Relaxed structures from a DFT study of interstitial H near the interface of amorphous SiO2 on monolayer MoS2

They can include metastable forms and reference structures, such as a clean host or a free molecule. Learned potentials proposed many of the starting structures, and made any amorphous part.

A periodic cell (H9Mo16O86S32Si41, charge +1), relaxed in r2SCAN+rVV10:
184
Lattice="12.6898 0 0 0 10.9897 0 0 0 22.2049" pbc="T T T"
S 0.74 0.11 1.473
S 3.913 0.114 1.462
S 7.09 0.112 1.466
S 10.266 0.106 1.472
S 2.328 2.868 1.466
S 5.51 2.862 1.465
S 8.684 2.856 1.471
S 11.851 2.861 1.47
S 0.748 5.612 1.479
S 3.917 5.603 1.475
S 7.094 5.598 1.48
S 10.276 5.602 1.486
S 2.34 8.348 1.508
S 5.508 8.35 1.473
S 11.843 8.348 1.488
S 8.686 8.357 1.476
Mo 0.749 1.943 3.025
Mo 3.919 1.949 3.014
Mo 7.094 1.942 3.025
Mo 10.266 1.94 3.029
Mo 2.334 4.692 3.035
Mo 5.504 4.687 3.03
Mo 8.685 4.683 3.033
Mo 11.855 4.691 3.034
Mo 0.742 7.436 3.045
Mo 3.926 7.428 3.036
Mo 7.102 7.436 3.026
Mo 10.262 7.434 3.041
Mo 2.332 10.196 3.032
Mo 5.501 10.192 3.021
Mo 8.672 10.182 3.026
Mo 11.849 10.183 3.037
S 0.747 0.117 4.591
S 3.915 0.132 4.569
S 7.085 0.113 4.583
S 10.249 0.103 4.574
S 2.337 2.855 4.582
S 5.504 2.855 4.581
S 8.681 2.851 4.589
S 11.857 2.862 4.572
S 0.746 5.603 4.6
S 3.923 5.599 4.593
S 7.095 5.602 4.584
S 10.264 5.598 4.593
S 2.338 8.36 4.592
S 5.514 8.351 4.568
S 8.672 8.353 4.591
S 11.845 8.353 4.602
H 4.879 9.134 6.606
O 11.38 1.254 7.108
H 11.784 6.585 7.149
O 4.677 9.829 7.246
H 10.726 0.592 7.354
O 11.015 3.883 7.672
H 10.311 8.389 7.698
O 11.076 6.57 7.802
O 9.756 9.183 7.768
Si 11.778 2.503 8.037
O 0.717 2.72 7.959
O 7.246 9.853 8.048
Si 5.696 10.084 8.457
Si 10.866 5.183 8.635
Si 8.478 9.062 8.745
O 3.172 2.079 8.938
O 5.405 0.595 8.995
O 8.106 7.525 9.081
Si 1.607 2.281 9.247
O 9.367 5.232 9.244
O 5.547 3.136 9.51
O 6.647 5.424 9.486
Si 4.619 1.831 9.627
O 11.434 2.17 9.613
O 5.438 9.049 9.68
O 0.978 0.858 9.787
O 12.004 5.027 9.78
Si 8.095 6.088 9.776
O 8.763 9.759 10.179
Si 5.564 4.546 10.278
O 4.084 5.166 10.287
O 1.366 3.398 10.426
O 11.231 10.684 10.447
Si 12.182 1.002 10.452
O 1.64 5.996 10.469
Si 0.587 4.793 10.73
O 3.586 7.654 10.879
Si 4.548 8.909 10.995
O 9.14 1.184 11.146
Si 3.107 6.156 11.101
Si 9.734 10.646 11.076
O 4.408 1.669 11.25
O 3.565 10.191 11.182
O 8.152 6.048 11.401
O 5.876 4.398 11.896
O 12.472 1.42 12.001
O 10.599 5.97 11.991
Si 3.776 0.468 12.141
O 9.167 3.64 12.176
O 0.19 4.923 12.319
O 5.543 8.8 12.275
O 7.017 2.137 12.434
Si 8.664 2.114 12.377
Si 9.191 5.27 12.353
O 0.835 10.036 12.518
O 9.772 10.069 12.598
O 2.409 1.121 12.719
O 3.094 5.833 12.71
O 12.599 7.562 12.738
Si 0.863 0.628 12.899
Si 11.921 6.104 12.91
Si 6.177 3.348 13.046
H 3.881 2.886 13.085
O 4.785 0.062 13.347
Si 0.747 8.726 13.464
Si 5.829 9.801 13.519
O 7.33 10.363 13.533
O 9.104 1.331 13.742
O 4.616 2.898 13.732
O 2.262 8.169 13.711
Si 8.89 10.694 13.818
O 8.897 5.55 13.91
Si 2.789 6.675 14.069
O 0.459 0.839 14.437
O 6.861 3.873 14.39
O 11.429 5.999 14.453
O 4.168 6.753 14.929
O 5.582 9.008 14.889
O 0.085 9.235 14.869
O 1.601 5.991 14.967
Si 9.922 6.029 15.067
O 9.365 10.08 15.212
O 2.816 3.84 15.303
Si 4.041 2.857 15.404
O 9.317 7.457 15.52
Si 0.286 10.685 15.575
O 3.603 1.373 15.771
Si 4.858 7.913 15.828
Si 6.83 3.645 16.003
Si 1.778 4.829 16.083
O 5.243 3.406 16.289
O 9.956 4.981 16.295
Si 9.248 8.878 16.285
O 7.642 2.316 16.435
O 1.656 10.66 16.431
O 11.776 0.171 16.497
O 0.503 3.92 16.529
O 3.713 8.678 16.677
O 7.42 4.891 16.836
O 5.958 7.347 16.888
Si 2.678 0.776 16.991
O 7.857 9.113 17.107
O 10.523 8.879 17.254
O 2.435 5.42 17.438
Si 8.917 4.887 17.532
O 9.625 1.043 17.616
O 1.903 2.008 17.681
Si 11.187 0.764 17.874
Si 8.415 2.063 17.866
Si 0.617 2.996 17.891
O 3.647 0.021 18.024
Si 6.689 8.351 17.961
Si 3.873 9.402 18.125
O 11.989 2.136 18.216
O 9.033 3.492 18.335
O 9.23 6.125 18.481
O 5.454 9.26 18.545
O 12.683 8.424 18.664
Si 11.176 9.024 18.727
H 6.934 0.728 18.938
O 7.384 1.574 19.003
Si 2.102 5.197 19.04
O 11.307 10.625 19.034
O 0.99 3.998 19.104
O 2.731 8.781 19.072
O 7.434 7.753 19.26
Si 1.311 8.152 19.588
O 1.519 6.551 19.659
Si 8.912 7.186 19.667
O 10.13 8.268 19.719
H 3.728 3.914 19.924
O 3.443 4.827 19.855
O 0.915 8.812 20.998
O 8.851 6.502 21.114
H 8.033 6.107 21.435
H 1.538 8.751 21.735

A periodic cell (H9Mo16O86S32Si41, net moment 1 μB), relaxed in r2SCAN+rVV10:
184
Lattice="12.6898 0 0 0 10.9897 0 0 0 22.2049" pbc="T T T"
S 0.845 0.178 1.406
S 4.019 0.178 1.391
S 7.2 0.177 1.403
S 10.368 0.172 1.417
S 2.429 2.93 1.399
S 5.618 2.923 1.398
S 8.789 2.927 1.412
S 11.956 2.93 1.415
S 0.845 5.672 1.418
S 4.021 5.66 1.402
S 7.201 5.66 1.428
S 10.386 5.666 1.442
S 2.438 8.414 1.436
S 5.617 8.415 1.406
S 8.792 8.423 1.418
S 11.942 8.41 1.427
Mo 4.022 2.013 2.941
Mo 5.606 10.26 2.949
Mo 0.853 2.004 2.96
Mo 7.197 2.005 2.959
Mo 10.37 2.011 2.963
Mo 5.604 4.745 2.96
Mo 8.79 4.746 2.979
Mo 2.436 4.754 2.964
Mo 11.964 4.751 2.984
Mo 0.843 7.498 2.977
Mo 4.027 7.49 2.956
Mo 7.207 7.5 2.962
Mo 10.366 7.505 2.982
Mo 8.769 10.246 2.969
Mo 11.962 10.246 2.967
Mo 2.435 10.262 2.958
S 0.857 0.179 4.519
S 4.019 0.198 4.49
S 7.182 0.178 4.515
S 10.367 0.171 4.5
S 2.444 2.919 4.509
S 5.605 2.917 4.508
S 8.781 2.912 4.523
S 11.964 2.913 4.521
S 0.862 5.669 4.533
S 4.025 5.665 4.513
S 7.192 5.666 4.517
S 10.376 5.67 4.533
S 2.446 8.423 4.512
S 5.612 8.416 4.49
S 8.772 8.418 4.526
S 11.956 8.422 4.534
H 4.957 9.229 6.445
H 10.968 0.971 6.469
H 10.981 6.346 6.752
O 4.684 9.835 7.149
O 11.093 1.167 7.408
O 10.919 3.861 7.717
O 10.97 6.515 7.709
H 10.248 8.239 7.735
O 9.681 9.027 7.757
O 0.626 2.666 7.949
Si 11.678 2.482 8.087
O 7.207 9.834 8.087
Si 5.64 10.055 8.41
Si 10.78 5.189 8.632
Si 8.434 9.018 8.76
O 3.115 2.087 8.943
O 5.319 0.548 8.993
Si 1.544 2.287 9.234
O 7.989 7.511 9.166
O 9.304 5.223 9.317
O 5.504 3.086 9.543
O 6.577 5.38 9.54
Si 4.554 1.792 9.629
O 5.291 8.991 9.588
O 11.432 2.226 9.703
O 0.955 0.873 9.835
O 11.953 5.134 9.754
Si 8.016 6.066 9.831
O 8.766 9.732 10.18
Si 5.504 4.488 10.323
O 4.014 5.087 10.346
O 1.305 3.445 10.376
Si 12.16 1.022 10.499
O 1.607 6.031 10.503
O 11.22 10.699 10.489
Si 0.529 4.835 10.696
O 3.632 7.578 11.008
Si 4.536 8.877 10.979
Si 9.713 10.634 11.077
O 9.093 1.163 11.164
Si 3.068 6.105 11.163
O 3.518 10.127 11.219
O 4.354 1.613 11.254
O 8.063 6.018 11.461
O 5.816 4.338 11.945
O 10.521 5.971 12.013
O 12.463 1.411 12.057
Si 3.743 0.415 12.159
O 9.118 3.619 12.2
O 5.631 8.852 12.181
O 0.121 4.923 12.289
Si 8.632 2.088 12.399
Si 9.127 5.249 12.384
O 6.984 2.093 12.48
O 0.808 10.008 12.566
O 9.749 10.052 12.603
O 2.394 1.079 12.767
O 3.01 5.755 12.767
O 12.529 7.555 12.768
Si 0.844 0.6 12.944
Si 11.86 6.089 12.908
Si 6.135 3.295 13.095
H 3.84 2.804 13.153
O 4.764 0.017 13.359
Si 0.699 8.696 13.505
Si 5.842 9.78 13.49
O 7.324 10.374 13.579
O 9.106 1.318 13.761
O 4.58 2.837 13.794
O 2.201 8.107 13.756
Si 8.892 10.68 13.835
O 8.851 5.514 13.947
Si 2.733 6.616 14.119
O 6.827 3.823 14.435
O 0.45 0.811 14.486
O 11.396 5.948 14.457
O 5.59 8.908 14.81
O 0.044 9.213 14.912
O 1.565 5.943 15.049
O 4.129 6.701 14.951
Si 9.897 5.988 15.087
O 9.373 10.05 15.221
O 2.798 3.802 15.385
Si 4.016 2.808 15.473
O 9.318 7.425 15.54
Si 0.258 10.661 15.623
O 3.57 1.327 15.843
Si 4.855 7.875 15.804
Si 6.811 3.596 16.05
Si 1.759 4.788 16.168
O 5.229 3.352 16.343
O 9.938 4.931 16.306
Si 9.244 8.851 16.297
O 11.75 0.171 16.536
O 7.631 2.272 16.486
O 1.62 10.618 16.489
O 0.485 3.881 16.612
O 3.736 8.694 16.634
O 7.407 4.849 16.868
O 5.951 7.314 16.872
Si 2.642 0.73 17.063
O 7.844 9.081 17.106
O 10.515 8.861 17.27
O 2.418 5.387 17.519
Si 8.91 4.849 17.553
O 9.602 0.999 17.686
O 1.864 1.955 17.753
Si 11.169 0.734 17.931
Si 8.401 2.033 17.924
Si 0.596 2.959 17.979
Si 6.681 8.309 17.959
Si 3.864 9.343 18.121
O 3.607 10.948 18.087
O 11.959 2.106 18.293
O 9.036 3.463 18.364
O 9.239 6.104 18.47
O 5.442 9.206 18.547
O 12.669 8.367 18.667
Si 11.168 8.98 18.746
H 6.896 0.745 19.042
O 2.731 8.641 19.018
O 7.372 1.577 19.07
Si 2.08 5.169 19.119
O 11.312 10.577 19.068
O 0.967 3.968 19.182
O 7.425 7.707 19.255
Si 1.296 8.107 19.601
Si 8.902 7.14 19.675
O 10.114 8.23 19.727
O 3.473 4.761 19.813
O 1.445 6.501 19.751
H 3.559 4.788 20.772
O 0.944 8.872 20.961
O 8.854 6.414 21.091
H 8.04 6.139 21.532
H 1.545 8.812 21.721

A periodic cell (H9Mo16O86S32Si41, charge -1), relaxed in r2SCAN+rVV10:
184
Lattice="12.6898 0 0 0 10.9897 0 0 0 22.2049" pbc="T T T"
S 0.908 0.018 1.543
S 4.074 0.017 1.545
S 7.245 0.015 1.536
S 10.424 0.011 1.529
S 2.493 2.769 1.539
S 5.661 2.764 1.539
S 8.837 2.757 1.528
S 12.013 2.763 1.528
S 0.912 5.516 1.534
S 4.077 5.512 1.546
S 7.241 5.502 1.537
S 10.425 5.511 1.524
S 5.66 8.261 1.537
S 8.838 8.267 1.529
S 12.006 8.256 1.538
S 2.502 8.26 1.565
Mo 7.252 1.848 3.091
Mo 10.424 1.845 3.086
Mo 0.908 1.851 3.094
Mo 4.078 1.85 3.097
Mo 2.493 4.598 3.1
Mo 5.661 4.592 3.099
Mo 8.841 4.59 3.082
Mo 12.009 4.599 3.081
Mo 0.902 7.342 3.097
Mo 4.087 7.34 3.106
Mo 7.253 7.344 3.08
Mo 10.418 7.341 3.085
Mo 2.493 10.098 3.109
Mo 5.664 10.091 3.099
Mo 8.835 10.088 3.089
Mo 12.008 10.09 3.092
S 10.416 0.011 4.637
S 8.842 2.763 4.646
S 12.007 2.775 4.63
S 7.258 5.511 4.643
S 10.418 5.508 4.635
S 8.831 8.252 4.64
S 12.001 8.257 4.65
S 0.898 0.024 4.659
S 4.081 0.025 4.659
S 7.253 0.019 4.651
S 2.491 2.764 4.656
S 5.667 2.761 4.655
S 0.897 5.51 4.653
S 4.08 5.508 4.662
S 2.491 8.258 4.66
S 5.681 8.254 4.651
O 10.978 1.527 7.216
H 11.887 6.906 7.259
O 4.556 9.398 7.493
H 10.774 0.667 7.597
H 10.135 8.291 7.642
O 9.577 9.09 7.65
O 10.929 4.109 7.709
O 11.033 6.784 7.688
H 4.353 8.508 7.802
O 0.563 2.844 7.894
O 7.157 9.956 7.921
Si 11.628 2.709 8.104
O 5.191 0.783 8.374
Si 5.626 10.215 8.402
Si 10.857 5.449 8.625
Si 8.331 9.117 8.675
O 3.059 2.275 8.758
O 7.817 7.638 9.12
Si 1.523 2.484 9.169
O 9.375 5.542 9.242
Si 4.503 1.845 9.384
O 5.508 3.092 9.483
O 6.675 5.33 9.505
O 11.393 2.426 9.703
O 12.091 5.391 9.661
O 0.904 1.074 9.76
Si 7.998 6.196 9.815
O 5.62 9.738 9.935
O 8.756 9.848 10.046
O 4.041 7.707 10.07
O 4.082 5.146 10.162
O 1.339 3.659 10.282
Si 5.537 4.485 10.295
O 1.783 6.268 10.3
O 11.152 10.901 10.343
Si 12.131 1.197 10.481
Si 0.693 5.115 10.604
Si 3.325 6.43 10.81
O 4.295 1.347 10.905
Si 4.616 8.949 10.922
Si 9.659 10.758 10.989
O 8.973 1.246 11.092
O 3.377 9.93 11.307
O 8.078 6.154 11.434
O 5.801 4.335 11.897
O 10.517 5.798 11.942
Si 3.689 0.36 12.033
O 12.437 1.479 12.04
O 8.938 3.648 12.145
O 0.27 5.221 12.174
O 5.542 8.687 12.227
Si 8.449 2.118 12.358
Si 9.056 5.258 12.359
O 3.507 6.692 12.353
O 6.828 2.081 12.451
O 0.68 10.03 12.548
O 9.73 10.129 12.486
O 2.353 1.051 12.607
O 12.182 7.724 12.733
Si 11.81 6.159 12.837
Si 0.825 0.615 12.901
Si 5.952 3.28 13.113
O 4.781 0.022 13.19
Si 5.778 9.742 13.439
H 2.48 5.081 13.491
Si 0.541 8.706 13.492
O 7.301 10.264 13.483
O 8.986 1.322 13.687
O 1.927 7.957 13.702
Si 8.837 10.679 13.741
O 4.55 2.814 13.787
O 8.838 5.572 13.917
Si 2.704 6.474 13.921
O 0.472 0.871 14.447
O 6.836 3.861 14.356
O 11.399 5.894 14.387
O 4.102 6.709 14.832
O 5.479 9.018 14.835
O 12.618 9.3 14.901
Si 9.918 5.988 15.046
O 9.369 10.06 15.121
Si 4.006 2.832 15.334
O 1.616 6.136 15.32
O 2.783 3.815 15.529
O 9.39 7.441 15.514
Si 0.226 10.734 15.588
Si 4.752 7.862 15.712
O 3.525 1.354 15.796
Si 6.771 3.615 15.958
Si 9.256 8.882 16.222
O 5.223 3.319 16.308
Si 1.827 4.891 16.274
O 9.923 4.943 16.277
O 7.659 2.314 16.4
O 11.725 0.295 16.498
O 1.566 10.664 16.483
O 3.642 8.638 16.615
O 0.512 4.003 16.753
O 7.377 4.862 16.815
O 5.901 7.334 16.773
Si 2.623 0.777 17.011
O 7.841 9.083 17.015
O 10.51 8.942 17.226
Si 8.867 4.862 17.499
O 9.592 1.048 17.707
O 2.532 5.334 17.696
O 1.855 1.958 17.799
Si 6.638 8.328 17.834
Si 11.17 0.81 17.915
Si 8.365 2.069 17.851
Si 0.624 3.004 18.034
O 3.579 10.954 18.031
Si 3.819 9.347 18.052
O 11.959 2.164 18.335
O 8.98 3.493 18.351
O 9.21 6.098 18.457
O 5.414 9.226 18.457
H 6.677 0.866 18.729
O 12.633 8.383 18.723
Si 11.148 9.036 18.704
O 7.289 1.572 18.954
O 2.715 8.678 19.034
O 11.322 10.625 19.037
O 7.379 7.727 19.148
Si 2.089 5.163 19.247
O 1.01 3.93 19.317
Si 8.855 7.196 19.589
Si 1.291 8.121 19.607
O 10.062 8.289 19.669
O 1.431 6.523 19.815
H 3.899 4.098 19.991
O 3.367 4.867 20.207
O 0.977 8.878 21.006
O 8.772 6.564 21.073
H 7.985 6.069 21.315
H 1.679 8.88 21.665

A periodic cell (H9Mo16O86S32Si41, charge -1), relaxed in r2SCAN+rVV10:
184
Lattice="12.6898 0 0 0 10.9897 0 0 0 22.2049" pbc="T T T"
S 2.473 2.726 1.52
S 5.646 2.72 1.517
S 8.82 2.714 1.51
S 11.994 2.719 1.51
S 0.892 5.472 1.518
S 4.059 5.467 1.525
S 7.228 5.459 1.518
S 10.408 5.466 1.51
S 2.483 8.215 1.549
S 5.645 8.216 1.52
S 8.821 8.223 1.516
S 11.985 8.209 1.524
S 0.889 10.964 1.524
S 4.056 10.963 1.523
S 7.227 10.961 1.516
S 10.406 10.955 1.509
Mo 0.889 1.807 3.075
Mo 4.061 1.808 3.074
Mo 7.234 1.804 3.071
Mo 10.405 1.799 3.067
Mo 5.645 4.548 3.078
Mo 8.823 4.545 3.066
Mo 2.474 4.553 3.082
Mo 11.991 4.554 3.066
Mo 0.883 7.297 3.083
Mo 4.069 7.294 3.085
Mo 7.239 7.298 3.065
Mo 10.4 7.296 3.072
Mo 5.645 10.049 3.079
Mo 8.815 10.043 3.07
Mo 11.99 10.043 3.074
Mo 2.475 10.055 3.09
S 2.474 2.719 4.636
S 5.649 2.717 4.634
S 8.824 2.716 4.628
S 11.989 2.727 4.612
S 0.88 5.465 4.638
S 4.063 5.462 4.641
S 7.24 5.465 4.626
S 10.401 5.462 4.621
S 2.475 8.215 4.641
S 5.662 8.21 4.628
S 8.814 8.211 4.628
S 11.983 8.213 4.636
S 0.88 10.969 4.64
S 4.062 10.976 4.636
S 7.234 10.965 4.632
S 10.396 10.952 4.614
O 10.947 1.396 7.131
H 4.525 8.453 7.208
H 11.825 6.806 7.363
O 4.44 9.396 7.371
H 10.659 0.569 7.529
O 10.864 3.99 7.636
O 10.951 6.668 7.743
H 10.07 8.243 7.717
O 9.539 9.058 7.748
O 0.496 2.731 7.869
O 7.04 9.756 7.939
Si 11.558 2.586 8.036
Si 5.512 10.056 8.398
O 5.138 0.635 8.466
Si 10.732 5.29 8.605
O 2.951 2.097 8.755
Si 8.269 9.057 8.751
Si 1.425 2.34 9.158
O 5.33 3.144 9.176
O 9.233 5.341 9.17
Si 4.452 1.816 9.334
O 7.89 7.572 9.268
O 6.523 5.362 9.431
O 11.281 2.287 9.621
O 0.79 0.935 9.732
O 11.9 5.171 9.712
Si 7.916 6.056 9.816
O 5.429 9.4 9.865
O 3.929 5.19 10.015
O 8.583 9.954 10.052
Si 5.376 4.444 10.161
O 1.216 3.501 10.293
O 1.557 6.108 10.377
O 11.074 10.778 10.385
Si 12.022 1.097 10.451
O 3.645 7.672 10.642
Si 0.499 4.915 10.652
O 4.374 1.48 10.912
Si 3.081 6.2 10.929
Si 9.567 10.753 11.022
Si 4.442 8.981 11.06
O 9.05 1.293 11.165
O 3.348 10.141 11.315
O 8.034 5.881 11.42
O 5.514 4.16 11.695
Si 3.698 0.563 12.044
O 12.353 1.491 11.987
O 10.486 6.132 11.994
O 9.447 3.665 12.247
O 0.092 5.036 12.231
Si 8.655 2.246 12.439
O 7.095 2.53 12.421
Si 9.168 5.264 12.382
O 5.386 8.805 12.37
O 2.317 1.241 12.544
O 3.074 5.959 12.545
O 0.725 10.123 12.481
O 9.6 10.07 12.496
O 12.497 7.662 12.745
Si 0.813 0.723 12.835
Si 11.835 6.196 12.884
O 4.723 0.188 13.247
Si 6.154 3.661 13.232
Si 0.692 8.816 13.43
Si 5.702 9.91 13.528
O 7.228 10.403 13.545
H 6.356 5.089 13.562
O 2.199 8.232 13.622
O 9.093 1.326 13.733
O 4.744 2.98 13.823
Si 8.8 10.717 13.77
O 8.842 5.559 13.932
Si 2.749 6.728 13.931
O 0.471 0.932 14.392
O 11.382 5.999 14.432
O 7.102 3.274 14.743
O 1.558 5.992 14.787
O 4.098 6.848 14.834
O 5.41 9.19 14.938
O 0.086 9.331 14.859
Si 9.882 6.003 15.078
O 9.335 10.048 15.129
Si 4.129 2.938 15.297
O 2.847 3.898 15.336
Si 0.298 10.793 15.54
O 9.321 7.439 15.566
O 3.614 1.447 15.71
Si 4.764 7.973 15.78
Si 1.761 4.881 15.959
Si 9.241 8.896 16.248
Si 6.776 3.436 16.276
O 9.939 4.959 16.309
O 1.652 10.766 16.413
O 11.77 0.272 16.455
O 5.15 3.467 16.462
O 0.507 3.954 16.469
O 3.613 8.634 16.714
O 5.92 7.397 16.789
Si 2.728 0.872 16.924
O 7.42 4.766 17.021
O 7.853 9.13 17.08
O 7.346 2.176 17.165
O 10.527 8.959 17.218
O 2.295 5.652 17.293
Si 8.943 4.865 17.582
O 9.675 1.11 17.718
O 1.959 2.077 17.68
Si 0.676 3.063 17.841
Si 11.245 0.831 17.87
Si 6.653 8.369 17.886
O 3.663 0.059 17.962
Si 3.836 9.444 18.099
O 12.067 2.187 18.229
Si 8.516 2.087 18.27
O 9.204 3.548 18.486
O 9.277 6.163 18.469
O 5.417 9.248 18.515
O 12.652 8.39 18.709
Si 11.174 9.071 18.692
H 4.177 4.44 18.903
Si 2.141 5.319 18.883
O 1.047 4.111 19.026
O 11.409 10.657 19.003
O 2.694 8.897 19.109
O 7.396 7.742 19.186
O 3.59 4.922 19.494
Si 8.895 7.24 19.605
Si 1.312 8.185 19.604
H 7.241 0.943 19.701
O 7.949 1.59 19.707
O 1.602 6.596 19.697
O 10.078 8.364 19.678
O 0.915 8.807 21.043
O 8.831 6.602 21.088
H 8.067 6.065 21.317
H 1.61 8.836 21.711

A periodic cell (H9Mo16O86S32Si41, charge -1), relaxed in r2SCAN+rVV10:
184
Lattice="12.6898 0 0 0 10.9897 0 0 0 22.2049" pbc="T T T"
S 2.445 2.689 1.483
S 5.621 2.685 1.486
S 8.793 2.68 1.486
S 11.964 2.685 1.48
S 0.863 5.435 1.485
S 4.031 5.431 1.492
S 7.202 5.424 1.495
S 10.38 5.43 1.487
S 2.458 8.168 1.498
S 5.617 8.175 1.491
S 8.793 8.186 1.491
S 11.956 8.17 1.491
S 0.858 10.928 1.491
S 4.031 10.924 1.48
S 7.203 10.926 1.486
S 10.374 10.921 1.483
Mo 0.862 1.772 3.04
Mo 4.031 1.769 3.036
Mo 7.206 1.767 3.044
Mo 10.379 1.765 3.041
Mo 2.446 4.515 3.047
Mo 5.616 4.511 3.049
Mo 8.796 4.509 3.044
Mo 11.965 4.518 3.038
Mo 0.862 7.263 3.045
Mo 7.212 7.261 3.042
Mo 10.373 7.26 3.047
Mo 2.448 10.008 3.042
Mo 5.616 10.014 3.043
Mo 8.787 10.008 3.045
Mo 11.96 10.006 3.041
Mo 4.033 7.257 3.054
S 2.447 2.681 4.6
S 5.617 2.678 4.602
S 8.796 2.678 4.603
S 11.967 2.692 4.583
S 0.856 5.431 4.604
S 4.031 5.425 4.608
S 7.209 5.427 4.6
S 10.377 5.426 4.598
S 2.446 8.181 4.607
S 5.627 8.176 4.592
S 8.788 8.177 4.606
S 11.961 8.177 4.603
S 0.858 10.928 4.598
S 4.027 10.936 4.591
S 7.201 10.927 4.604
S 10.372 10.919 4.59
H 4.928 8.748 6.883
O 11.113 1.356 7.156
H 11.883 6.715 7.26
O 4.674 9.548 7.355
H 10.817 0.52 7.532
O 11.005 3.949 7.678
H 10.264 8.364 7.713
O 11.063 6.634 7.758
O 9.738 9.179 7.772
O 0.644 2.697 7.932
O 7.239 9.89 8.034
Si 11.703 2.544 8.077
Si 5.692 10.106 8.482
Si 10.87 5.26 8.632
O 5.298 0.661 8.715
Si 8.454 9.093 8.759
O 3.11 2.127 8.87
O 8.05 7.561 9.076
Si 1.56 2.318 9.233
O 9.373 5.314 9.219
O 5.515 3.144 9.422
Si 4.576 1.846 9.53
O 6.667 5.398 9.453
O 11.409 2.242 9.66
O 12.038 5.147 9.739
O 0.93 0.908 9.801
Si 8.072 6.116 9.778
O 5.564 9.305 9.875
O 4.107 5.179 10.21
O 8.762 9.794 10.177
Si 5.577 4.518 10.271
O 1.331 3.468 10.368
O 1.69 6.065 10.412
O 11.197 10.748 10.449
Si 12.152 1.064 10.507
Si 0.619 4.888 10.703
O 3.695 7.689 10.687
Si 3.18 6.215 11.019
O 4.419 1.583 11.115
Si 4.547 8.976 11.075
Si 9.701 10.701 11.097
O 9.107 1.228 11.152
O 3.5 10.185 11.299
O 8.152 6.098 11.392
O 5.917 4.378 11.845
O 12.439 1.453 12.049
O 10.587 5.947 11.99
Si 3.762 0.549 12.169
O 9.133 3.667 12.179
O 0.22 5.018 12.279
O 6.952 2.135 12.382
Si 8.569 2.154 12.383
Si 9.155 5.289 12.366
O 5.452 8.768 12.405
O 3.181 5.964 12.621
O 0.772 10.061 12.576
O 9.737 10.106 12.607
O 2.358 1.15 12.662
O 12.503 7.626 12.784
Si 0.852 0.66 12.943
Si 11.9 6.13 12.915
Si 6.04 3.31 13.073
O 4.773 0.114 13.36
Si 0.691 8.757 13.53
O 7.301 10.338 13.549
Si 5.774 9.844 13.586
O 9.046 1.358 13.735
O 4.646 2.894 13.723
O 2.182 8.144 13.756
Si 8.844 10.729 13.832
O 8.884 5.648 13.904
Si 2.801 6.661 14.032
O 6.977 3.897 14.275
H 2.566 3.272 14.414
O 0.453 0.865 14.48
O 11.425 5.98 14.459
O 1.677 5.796 14.826
O 4.162 6.821 14.906
O 0.062 9.282 14.946
O 5.527 9.112 14.992
Si 9.917 6.056 15.074
O 9.333 10.123 15.23
Si 3.807 3.05 15.25
O 9.366 7.502 15.541
Si 0.278 10.743 15.645
O 3.414 1.536 15.84
Si 6.797 3.58 15.861
Si 4.813 7.948 15.859
O 5.293 3.184 16.126
Si 1.783 4.946 16.215
O 7.762 2.328 16.32
O 9.918 5 16.291
Si 9.241 8.918 16.303
O 3.225 4.253 16.354
O 11.745 0.256 16.541
O 0.607 3.831 16.532
O 1.607 10.717 16.549
O 3.646 8.65 16.734
O 7.354 4.844 16.762
O 5.931 7.377 16.904
Si 2.647 0.876 17.061
O 7.853 9.107 17.138
O 10.522 8.951 17.274
Si 8.819 4.882 17.479
O 1.681 6.015 17.453
O 9.607 1.063 17.751
Si 8.373 2.086 17.803
Si 11.183 0.834 17.936
O 3.653 0.049 18.033
O 1.837 1.946 17.971
Si 0.633 3.032 17.966
Si 6.651 8.383 17.981
Si 3.825 9.435 18.143
O 11.954 2.216 18.295
O 8.97 3.517 18.332
O 9.117 6.145 18.429
H 6.372 1.351 18.492
H 3.868 4.69 18.523
O 5.402 9.257 18.576
O 7.257 1.515 18.829
O 12.648 8.444 18.77
Si 11.152 9.068 18.751
Si 1.878 5.471 18.979
O 0.922 4.142 19.128
O 2.676 8.847 19.127
O 11.33 10.662 19.085
O 3.433 5.117 19.275
O 7.384 7.79 19.299
Si 8.867 7.196 19.628
Si 1.28 8.244 19.711
O 10.082 8.286 19.71
O 1.436 6.655 19.993
O 8.853 6.487 21.08
O 0.979 8.95 21.145
H 1.019 9.909 21.19
H 8.109 5.915 21.288
